Simulation summary

When trigonal BaTi₈S₁₆ (P-3m1) is calculated with r2SCAN+rVV10, the closest Ti–S contact distance is 2.40 Å and the closest Ba–S contact distance is 3.12 Å.
When hexagonal BaMnS₃ (P6₃/mmc) is calculated with r²SCAN, the density of states effective mass for electrons is 0.73 m_0, the electron effective density of states (Nc) at 300 K is 1.6e+19 per cm³, the energy separation to the next conduction band of the same spin is 0.18 eV, the hole effective mass is 0.73 m_0, the m_dh* is 0.75 m_0 and the effective DOS N_v (T = 300 K) is 1.6e+19 per cm³.
We ran HSE on K2BeSnF6 (P1) and found that its calculated bandgap energy is 5.91 eV.
When monoclinic Ca(NH₂SO₃)₂·4H₂O (C2/c) is calculated with r2SCAN + SOC, the SOC-induced valence-band spin splitting is 0.00 meV, the VB spin-splitting coefficient α is 0.00 eV Å, the conduction-band spin splitting Δ_c is 0.00 meV and the conduction-band spin-splitting coefficient α is 0.00 eV Å.
When orthorhombic ordered Sr₀.₅Ca₀.₅Ni (Amm2) is calculated with r²SCAN, the real relative permittivity (n² − k²) at 633 nm is -0.58 and the imaginary part of the relative permittivity at 633 nm is 15.
When cubic LiGdPdSn (F-43m) is calculated with r²SCAN, the rate of change of the band gap with pressure is 20.5 meV/GPa, the calculated dE_g/d ln V is -1.78 eV, the calculated volume deformation potential of the minimum direct band gap is -1.63 eV, the logarithmic derivative of the magnetic moment with respect to volume is 0.05 and the K is 86.7 GPa.
When monoclinic Pb₅SnBr₁₂ (C2/m) is calculated with r2SCAN+rVV10, the effective electron mass in the a direction is 0.34 m_0, the electron effective mass m_e* along the b direction is 0.34 m_0 and the out-of-plane (⊥ ab) electron effective mass m* is 2.1 m_0.
We ran r2SCAN+U on A-site-ordered perovskite LuCu₃Fe₄O₁₂ and found that its bulk modulus K is 213 GPa.
When YCrB4 (Pbam) is calculated with r²SCAN, the absorptive part of the interband relative permittivity at 0.5 eV is 29, the absorptive part of the interband relative permittivity at 0.75 eV is 27, the absorptive part of the interband relative permittivity at 1 eV is 20, the absorptive part of the interband relative permittivity at 1.25 eV is 19, the absorptive part of the interband relative permittivity at 1.5 eV is 20 and the absorptive part of the interband relative permittivity at 2 eV is 20.
We ran r²SCAN on tetragonal BaRuIrP₂ (I-4m2) and found that its maximum ρλ over the transport axes is 58.4 ×10⁻¹⁶ Ω m².
When orthorhombic Y₂Pt₉Al (Cmmm) is calculated with r²SCAN, the absorption cross section per unit volume of a small sphere in water from 400 to 700 nm is 15 μm²/μm³ and the absorption cross section per unit volume of a small sphere in water from 700 to 1350 nm is 4.3 μm²/μm³.
We ran r²SCAN on monoclinic AuRhS₂ (C2/c) and found that its calculated minimum direct band gap is 0.60 eV and its calculated E_g^SOC is 0.39 eV.
We ran r²SCAN on tetragonal Pt₆InSn (P4/mmm) and found that its Pt 5d partial density of states at the Fermi level per eV per Pt atom is 0.66, its In 5s partial density of states at the Fermi level per eV per In atom is 0.11, its In 5p partial density of states at the Fermi level per eV per In atom is 0.016, its Sn 5s partial density of states at the Fermi level per eV per Sn atom is 0.011 and its Sn 5p partial density of states at the Fermi level per eV per Sn atom is 0.027.
When triclinic C₂₄H₂₂CuN₄O₁₀S₂ (P-1) is calculated with HSE, the calculated bandgap energy is 3.32 eV.
When SrNiC2 (Amm2) is calculated with r²SCAN, the effective electron mass in the a direction is 0.71 m_0, the electron effective mass m_e* along the b direction is 1.3 m_0 and the electron effective mass along c is 2.1 m_0.
When orthorhombic CaPtIn₃ (Pnma) is calculated with r²SCAN, the average net Bader charge per Ca atom is 1.39 e, the average net Bader charge per Pt atom is -1.48 e and the average net Bader charge per In atom is 0.03 e.
When monoclinic SbXe₂F₉ (Cc) is calculated with r2SCAN+rVV10, the electron effective mass is 2.00 m_0.
When tetragonal NaLi₂USe₄ (I4/mmm) is calculated with r2SCAN shifted to the HSE06 gap, the refractive index for 589 nm light polarised normal to the c axis is 3.55 and the refractive index at 589 nm for light polarized along c is 3.04.
We ran r2SCAN shifted to the HSE06 gap on Nb2Co2InSb (I-42d) and found that its calculated absorption edge offset above E_g is 0.20 eV, its direct absorption onset at α = 10 μm⁻¹ is 1.73 eV, its 589 nm absorption coefficient due to k-conserving transitions is 41 per μm and its theoretical maximum power conversion efficiency of a 0.5 μm thick solar cell from direct absorption is 26.2 %.
When tetragonal CuAl₃ (P4₂/n) is calculated with r²SCAN, the mean atoms-in-molecules (AIM) basin volume for Cu is 24.9 Å3 and the mean atoms-in-molecules (AIM) basin volume for Al is 11.6 Å3.
We ran r²SCAN on Sc4Sb3As (Cmmm) and found that its closest Sc–As contact distance is 2.81 Å and its closest Sc–Sb contact distance is 2.89 Å.
We ran r²SCAN on Ru2Pt (P-3m1) and found that its Ru 4d partial density of states at the Fermi level per eV per Ru atom is 1.02 and its Pt 5d partial density of states at the Fermi level per eV per Pt atom is 0.66.
When orthorhombic Ca₃Mg₂In₉ (Immm) is calculated with r²SCAN, the bare Drude plasma energy is 4.40 eV, the minimum principal-axis bare plasma energy ħω_p,min is 4.13 eV, the lowest-energy plasmon is 11.42 eV, the plasmonic quality factor −ε_1/ε_2 at 633 nm is 0.10, the solar absorptance of an opaque sample is 34 % and the luminous transmittance of a 10 nm thick film is 14 %.
We ran r²SCAN on B20 AuBe and found that its R(450 nm) is 50 %, its R(550 nm) is 63 %, its R(633 nm) is 69 % and its R(650 nm) is 71 %.